DFT results

Calculations on Li3NpSb2Se6 (space group C2/m) with r²SCAN yield a calculated E_gap of 1.32 eV.